DFT results

cubic Laves phase Al2Lu [Fd-3m] / PET-OMat-S (machine-learned potential) / lowest optical phonon at the zone centre (negative if imaginary): 107.9 cm⁻¹
LiAg2 [P2/m], +1% uniaxial strain along [010] / LDA / lowest optical phonon at the zone centre (negative if imaginary): 48.57 cm⁻¹
SnZrBa2O6 [P4/mmm], +3.6% biaxial strain in the (110) plane, other dimensions held / PBEsol / lowest optical phonon at the zone centre (negative if imaginary): 64.60 cm⁻¹ / mean electronic relative permittivity: 4.805 / long-wavelength refractive index (mean over directions): 2.192
CaRb2H4 [I4/mmm], -3% biaxial strain in the (110) plane / rVV10 / lowest optical phonon at the zone centre (negative if imaginary): 58.26 cm⁻¹
Zr2Ca2Se3Te3 [Amm2] / PET-OMat-S (machine-learned potential) / lowest optical phonon at the zone centre (negative if imaginary): -62.47 cm⁻¹
hexagonal Rb3Sb [P63/mmc] / MACE-MPA-0 (machine-learned potential) / lowest optical phonon at the zone centre (negative if imaginary): 27.58 cm⁻¹
MgCdTe2 [R3m] / BLYP / lowest optical phonon at the zone centre (negative if imaginary): 42.86 cm⁻¹
zinc-blende InAs [F-43m], +2.4% biaxial strain in the (111) plane, other dimensions held / PBEsol+D3(BJ) / lowest optical phonon at the zone centre (negative if imaginary): 205.6 cm⁻¹
LaAsO4 [I41/amd], at 4 GPa / PET-OMat-S+D3(BJ) (machine-learned potential) / lowest optical phonon at the zone centre (negative if imaginary): 38.55 cm⁻¹
PbGeO2 [P4mm] / LDA / lowest optical phonon at the zone centre (negative if imaginary): 83.87 cm⁻¹
MoSi2-type Au2Al / PET-OMat-S (machine-learned potential) / lowest optical phonon at the zone centre (negative if imaginary): 76.60 cm⁻¹
AlZn [R-3m] / PET-MAD-S 1.6 (machine-learned potential) / lowest optical phonon at the zone centre (negative if imaginary): 124.8 cm⁻¹
ZnMn2CdTe4 [R3m] / SevenNet-l3i5 (machine-learned potential) / lowest optical phonon at the zone centre (negative if imaginary): 24.30 cm⁻¹
H2ZnO2, nanosheet, +0.5% biaxial strain in its plane / PET-OMat-S (machine-learned potential) / lowest optical phonon at the zone centre (negative if imaginary): 205.3 cm⁻¹
TaPb2ScO6 [Amm2], +1% biaxial strain in the (001) plane / PBE / lowest optical phonon at the zone centre (negative if imaginary): 39.10 cm⁻¹
LuInGa2O6 [P-3m1] / SevenNet-0+D3(BJ) (machine-learned potential) / lowest optical phonon at the zone centre (negative if imaginary): 74.82 cm⁻¹
wurtzite InSb, +3.6% biaxial strain in the (11-20) plane / PET-OMAD-S+D3(BJ) (machine-learned potential) / lowest optical phonon at the zone centre (negative if imaginary): 29.42 cm⁻¹
BiSb [R3m] / PBE / lowest optical phonon at the zone centre (negative if imaginary): 93.73 cm⁻¹
AgAl [P-6m2], +2.4% biaxial strain in the (0001) plane / PBEsol / lowest optical phonon at the zone centre (negative if imaginary): 139.1 cm⁻¹
TiZrBa2O6 [P4mm] / PBEsol / lowest optical phonon at the zone centre (negative if imaginary): 86.71 cm⁻¹
Ca2Cl3Br [P-6m2] / PBEsol+D3(BJ) / lowest optical phonon at the zone centre (negative if imaginary): 14.36 cm⁻¹
BAl3N4 [Pmm2] / r²SCAN / lowest optical phonon at the zone centre (negative if imaginary): 208.3 cm⁻¹
Ca2Rb2Cl5Br [Cmmm] / PET-MAD-S 1.6+D3(BJ) (machine-learned potential) / lowest optical phonon at the zone centre (negative if imaginary): -73.98 cm⁻¹
wurtzite SiC, +0.75% biaxial strain in the (0001) plane / r²SCAN / lowest optical phonon at the zone centre (negative if imaginary): 270.1 cm⁻¹
Al2Ga [I4/mmm], at 5 GPa / PBE / lowest optical phonon at the zone centre (negative if imaginary): 102.5 cm⁻¹
ScGaO3 [R32] / MACE-MPA-0 (machine-learned potential) / lowest optical phonon at the zone centre (negative if imaginary): 156.1 cm⁻¹
Cu6Ni2Pt3Co [Pmm2] / EAM (force field) / lowest optical phonon at the zone centre (negative if imaginary): 44.94 cm⁻¹
ScInN2 [R-3m] / PBEsol / lowest optical phonon at the zone centre (negative if imaginary): 132.6 cm⁻¹
Sc5InN6 [C2/m] / PET-MAD-S 1.6+D3(BJ) (machine-learned potential) / lowest optical phonon at the zone centre (negative if imaginary): 139.6 cm⁻¹
Ag4AsBr [R-3m] / PET-MAD-S 1.6 (machine-learned potential) / lowest optical phonon at the zone centre (negative if imaginary): -34.61 cm⁻¹
LaSc3B [Pm-3m] / WC / lowest optical phonon at the zone centre (negative if imaginary): 58.70 cm⁻¹
CuCoAl2 [P4/mmm], +1.6% uniaxial strain along [110] / PBEsol / lowest optical phonon at the zone centre (negative if imaginary): 153.4 cm⁻¹